Computed values

Task: estimate the r2SCAN+rVV10 result for RhBi24Sb7S48 [P1, no. 1].
Answer: magnetic moment 0.00 μB per atom

Task: estimate the r2SCAN result for In2Zr3N [P4132, no. 213] (remark: the magnetic order is undecided).
Answer: magnetic moment 0.07 μB per atom

Task: estimate the HSE06 result for BiPm15Se8O48 [P1, no. 1] (remark: 4f levels left out).
Answer: calculated band gap 4.52 eV

Task: estimate the r2SCAN+rVV10 result for RuBi5Ag18Se18 [P1, no. 1].
Answer: bulk modulus 41 GPa

Task: estimate the PBEsol result for RuYSi2 [P21/m, no. 11].
Answer: bulk modulus 142 GPa

Q: What does r2SCAN+rVV10 give for P2Te4O13 [P21/c, no. 14]?
A: The formation energy is -1.60 eV per atom.
Experimentally, Te8O10(PO4)4 (phase not stated) has a formation enthalpy of -5844 kJ/mol (298 K).

Task: estimate the r2SCAN+rVV10 result for TiGeTe6 [C2/m, no. 12].
Answer: bulk modulus 25 GPa

Q: What does r2SCAN give for the boron interstitial (B_i) in Ti2S [Pnnm, no. 58]?
A: The binding energy of one added B atom is 0.81 eV, the volume that one added B atom takes up is 7.3 Å³ and the change of the cell's net moment with one B atom added is 0.00 μB.

Task: estimate the the study of adsorption in HSE06+D4 (starting from r2SCAN's structures) result for the Zr23S32(001) surface [P1, no. 1] (remark: on one of two sides that nearly tie).
Answer: adsorption energy of H by HSE06+D4 0.07 eV

Q: What does r2SCAN+U give for MoK2F5 [C2/c, no. 15]?
A: The elongation of the equilibrium shape is 1.3, the flatness of the equilibrium shape is 1.289, the share of the equilibrium shape on its main form of face is 38 %, the mean surface energy of the equilibrium shape is 0.35 J/m², the formation energy of a 5 nm particle is -2.921 eV per atom and the sphericity of the equilibrium shape is 0.86.

Q: What does r2SCAN give for Hf7Se [Fm-3m, no. 225]?
A: The formation energy is -0.04 eV per atom.

Q: What does evGW0 give for ordered Sn0.75Ge0.25O2 [Immm, no. 71]?
A: The calculated band gap is 3.56 eV.

Q: What does r2SCAN give for the Pd3S8(6-2-45) surface [R-3, no. 148] (remark: perhaps lowered by a distortion)?
A: The surface energy is 0.40 J/m².

Q: What does r2SCAN+U+rVV10 give for NiBi2O6 [P42/mnm, no. 136]?
A: The volume is 12.5 Å³ per atom.

Task: estimate the r2SCAN result for the (01-12) surface of ErPd3Zn2 [P-3m1].
Answer: surface energy 1.16 J/m²

Q: What does r2SCAN give for In3CuSb2Te2 [P-4m2, no. 115] (remark: no self-trapped carrier was found)?
A: The electron self-trapping energy is 0.00 eV and the self-trapping energy of an electron on a metal or metalloid is 0.00 eV.

Q: What does r2SCAN give for Sr2Ga2F10·H2O [Cmce, no. 64]?
A: The magnetic moment is 0.00 μB per atom.

Q: What does r2SCAN give for Rh2Te3 [R-3c, no. 167]?
A: The volume is 23.2 Å³ per atom.

Q: What does r2SCAN give for Zn4CsP3 [P4/mmm, no. 123]?
A: The calculated least direct gap is 0.39 eV.

Q: What does r2SCAN+rVV10 give for the In2Bi2Te5(0001) surface [P-3m1, no. 164]?
A: The work function is 5.02 eV.

Q: What does r2SCAN give for the Ti7Pb24SiO40(100) surface [P1, no. 1]?
A: The surface energy is 0.38 J/m².

Task: estimate the r2SCAN result for a native calcium interstitial (Ca_i) in SnCa2O4 [Pbam, no. 55] (remark: with the framework broken).
Answer: binding energy of one added Ca atom -1.19 eV

Task: estimate the r2SCAN result for the (0001) surface of Ba2Pb(AsO4)2 [R-3m].
Answer: surface energy 0.50 J/m²

Q: What does r2SCAN give for the neutral oxygen vacancy (VO) in NbAlO4 [I41md, no. 109] (O-rich)?
A: The formation energy is 6.09 eV.

Q: What does r2SCAN give for ThUC2 [R-3m]?
A: The volume is 16.9 Å³ per atom.

Task: estimate the r2SCAN result for SnTa2O6 [C2/c].
Answer: formation energy -2.74 eV per atom

Q: What does HSE06 give for In2ZnGeN4 [Pmn21, no. 31]?
A: The calculated least direct gap is 1.71 eV and the calculated band gap with spin-orbit coupling is 1.71 eV.

Q: What does PBEsol give for V5C2 [C2/c, no. 15]?
A: The shear modulus is 123 GPa and the Young's modulus is 321 GPa.

Q: What does HSE06 give for Bi2PdLa [P4/nmm, no. 129]?
A: The calculated band gap is 0.00 eV.

Task: estimate the r2SCAN+rVV10 result for the neutral silver vacancy (VAg) in In2Ag2TeS3 [C2, no. 5] (Ag-rich).
Answer: formation energy 0.81 eV

Task: estimate the LDA result for Ni4HfAs2 [P42/mnm, no. 136] (compare: elements).
Answer: calculated band gap in LDA 0.00 eV

Q: What does r2SCAN give for Mo4Nb [I4/mmm, no. 139]?
A: The formation energy is -0.07 eV per atom.